[r2SCAN+rVV10] Mg/Sn co-substituted wurtzite GaN with cation-site fractions of 16.7% Mg and 16.7% Sn, stress-free, one quasi-random Ga32Mg8Sn8N48 cell, lowest unconstrained path found for polarization reversal in 48 formula units (remark: not checked against measurements): switching barrier = 102.5 meV per formula unit
[HSE06 ΔSCF on r2SCAN+rVV10 geometries] clean monoclinic HfO2(001) surface, surface O atom (bonded to 2 Hf, and to Hf of the adsorbate; 0.2 Å above the adsorbate-free surface's top heavy atom) beside intact adsorbed HfCl4, coverage 0.95 per nm² (remark: its lab check passed, but had no case like this; the surface is metastable, as it has a lower form; partly dissociated, with a bond stretched by over 18%; a bond of the surface opens): core-level O 1s binding energy (from the vacuum level of the adsorbate-free surface, calibrated to one measured line) = 536.15 eV, core-level O 1s binding-energy shift (relative to the substrate's own line) = 0.11 eV
[r2SCAN + T-matrix and Boltzmann transport] wurtzite ZnO (P63mc, No. 186), B_O, charge +3, B relaxed off the site, like an interstitial beside a vacancy, no free-carrier scattering, 1e20 defects/cm³ (remark: this method missed its lab check on dopants that give free carriers; the defect's scattering is probably a little low): lattice thermal conductivity at 300 K (perpendicular to c) = 18.2 W/(m K), lattice thermal conductivity at 300 K (along c) = 18.4 W/(m K)
[hybrid DFT (HSE06)] cubic Y2O3, Al_Y–Al_Y center, charge +1, spin 1/2, on the Y site with 6 O at a mean 2.28 Å and the Y site with 6 O at a mean 2.28 Å, about C1 symmetry, nucleus: Al with 4 O at 1.82 to 1.88 Å, part of the defect, 3.02 Å from the atom with the most spin (remark: a lower, rearranged state exists; the isotropic part lacks core polarization): isotropic ²⁷Al hyperfine coupling a = -4.60 MHz, axial ²⁷Al hyperfine coupling b (A∥ = a + 2b) = 0.38 MHz
[r2SCAN ΔSCF] 4H-SiC (P63mc), Be on Si's site next to N on C's site, 4H polytype, charge -1, on the Si site with 4 C at 1.89 to 1.90 Å and the C site with 4 Si at 1.88 to 1.90 Å, atom: Be with 3 C at 1.85 to 1.86 Å and 1 N at 2.09 Å, part of the defect (remark: such values missed their lab check, which had only other elements; functionals differ on Be's initial-state shifts): initial-state part of the Be 1s shift (relative to Be on Si's site at charge -2) = 0.82 eV, final-state (screening) part of the Be 1s shift (relative to Be on Si's site at charge -2) = 0.27 eV
[PBE0-D3(BJ)/SMD//B3LYP-D4] aqueous-phase reaction of two molecules of HF with the low-k SiCOH model cluster Si(OH)F2–CH3 that breaks the Si–C bond, 3 further explicit waters, etchant at 1 mol/L, its parts already together, associative path (remark: this method missed its lab check; B3LYP-D4 and ωB97M-V disagree, so the saddle may be misplaced): Gibbs energy barrier at 25 °C (largest rise from the reactants or any minimum reached first) = 150.0 kJ/mol, log10 of the Eyring rate per bond in s⁻¹ (25 °C, 1 mol/L of preassociated etchant) = -13.5
[HSE06 + transition-state theory with a kT/h prefactor] V_O defect in the interface region of a-Al2O3 on a-SiO2, 0.9 Å into the amorphous SiO2 from interface 1, total charge 0, reaction: Si-Si + HF → Si-F + H-Si (remark: one path at one site in one model; not checked against measurements): log10 of the zero-point-corrected forward rate per second (at 125 °C) = -9.8, log10 of the zero-point-corrected forward rate per second (at 400 °C) = -0.3, log10 of the zero-point-corrected reverse rate per second (at 125 °C) = -9.2, log10 of the zero-point-corrected reverse rate per second (at 400 °C) = 0.1
[r2SCAN molecular dynamics] bare β-Si3N4(10-10), recoil ejection of N from the surface, kick along the outward normal to the N atom, which has 3 N-Si bonds to the surface and lies 0.02 Å below the highest atom, 1.32 nm² cell at 0 K (remark: not checked against measurements; from the kinematics of one elastic head-on hit from behind, so not a sputtering threshold): minimum He ion energy to give the threshold recoil = 18.9 eV, minimum Ne ion energy to give the threshold recoil = 13.5 eV, minimum Ar ion energy to give the threshold recoil = 17.0 eV, minimum Kr ion energy to give the threshold recoil = 26.6 eV, minimum Xe ion energy to give the threshold recoil = 37.4 eV, minimum electron energy to give the threshold recoil = 77.4 keV
[harmonic transition-state theory on RPBE//rev-vdW-DF2] AlH(CH3)2(ads) → Al(CH3)2(ads) + H(ads) on Al-terminated RuAl(100) at a Cp precoverage of 3.1 nm⁻², 1.61 nm² cell (remark: an adsorbed state may be short-lived): log10 of the forward rate constant in s⁻¹ (200 °C) = 0.4, log10 of the forward rate constant in s⁻¹ (300 °C) = 2.4, log10 of the forward rate constant in s⁻¹ (400 °C) = 3.8, log10 of the backward rate constant in s⁻¹ (300 °C, per site at unit coverages) = 1.2
[r2SCAN ΔSCF on r2SCAN+rVV10 geometries] pristine (0001) facet of α-phase Al2O3, N atom (in NH2; bonded to 2 H, and to Al of the surface) of the adsorbed product of the step NH3 → NH2* + H* (NH3 dissociates at a bond to H), coverage 0.73 per nm² (remark: not checked against measurements; the product may have lower forms): core-level N 1s binding-energy shift (relative to N bonded to 3 H in gaseous NH3) = -3.17 eV, initial-state part of the N 1s shift (relative to N bonded to 3 H in gaseous NH3) = -1.33 eV, final-state (screening) part of the N 1s shift (relative to N bonded to 3 H in gaseous NH3) = -1.84 eV
[r2SCAN+rVV10] (101) surface of α-cristobalite SiO2 with 4.9 Q³ silanols per nm², reaction O-Al(iBu)2* + NH3 → O-Al(iBu)(NH2)* + isobutane (co-reactant's ligand exchange; following O-H* + Al(iBu)3 → O-Al(iBu)2* + isobutane; the grafted Al is bonded to one O and one OH of the surface), 1.63 nm² cell (remark: includes a rearrangement of the surface): zero-point correction to the adsorption energy before reaction = 0.12 eV
[harmonic transition-state theory on RPBE//rev-vdW-DF2] reaction Mo(C6H6)2* → Mo(cyclo[CCHCHCHCHCH])(C6H6)* + H* on Si-terminated tetragonal MoSi2(112) precovered with 6.1 Cl per nm², 1.65 nm² cell (remark: the surface itself rearranges; includes a transfer of charge that depends on the cell, and is probably overstated; the layer rearranges into a higher form than its reference, and a lower one may exist; the search may have missed a lower arrangement of the layer; may include a further rebuilding of the surface; only an estimate, as no saddle converged; may be too fast, as any rise to the separated fragments isn't counted): log10 of the forward rate constant in s⁻¹ (200 °C) = -19.5, log10 of the forward rate constant in s⁻¹ (300 °C) = -14.1, log10 of the forward rate constant in s⁻¹ (400 °C) = -10.4
[DFT (r2SCAN)] amorphous oxide of Ga and Zn in the atomic ratio 5:1, O atom (bonded to 3 Ga; 3.07 Å from the defect) at an O vacancy with one H 3.9 Å away (charge +1; as H on metal; the missing O was bonded to 3 Ga; the metals nearest to the vacant site are Ga at 1.8 Å, Ga at 2.1 Å, Ga at 2.4 Å, Ga at 2.9 Å and Ga at 3.2 Å) (remark: not checked against measurements; a learned potential made the glass; without the cell's charged background, about 0.2 eV higher per unit of positive charge; with the core hole its sign may differ): initial-state O 1s binding-energy shift (relative to its element's mean in the defect-free film) = 0.08 eV, initial-state O 1s binding-energy shift (relative to the same atom without the defect) = 0.01 eV
[DFT (r2SCAN)] amorphous mixed oxide of indium, gallium and zinc in the atomic proportions 2:3:1, In atom (bonded to 6 O; 3.80 Å from the defect) at an O vacancy holding one H (charge -1; as H on metal; the missing O was bonded to 1 In and 2 Ga; nearest metals In at 1.8 Å, Ga at 1.8 Å, Ga at 2.4 Å, Zn at 2.8 Å and In at 2.9 Å) (remark: not checked against measurements; a learned potential made the glass; metals trap two of the electrons, and in HSE06 such forms are almost never as stable as charge +1; without the cell's charged background, about 0.2 eV higher per unit of positive charge; with the core hole its sign may differ): initial-state In 1s binding-energy shift (relative to its element's mean in the defect-free film) = -0.41 eV, initial-state In 1s binding-energy shift (relative to the same atom without the defect) = -0.17 eV
[LAK on r2SCAN geometries] ZnTe (F-43m) with Cl replacing 1.56% of the Te atoms (2.8×10²⁰ cm⁻³), periodic array of neutral dopants, at the undoped r2SCAN+rVV10 lattice, no spin-orbit coupling (remark: the same calculation in HSE06 missed its lab check; the band is ill-defined at some k-points; the sampled k-points may miss some valleys): optical effective mass of the electrons = 0.237 m_e, unscreened plasma energy = 1.27 eV
[DFT (PBEsol)] sphalerite-structure GaN:(Zn,W) with 25 at.% Zn and 8.33 at.% W relative to all cations, stress-free, one quasi-random Ga32Zn12W4N48 cell (remark: not checked against measurements): lattice constant a = 4.543 Å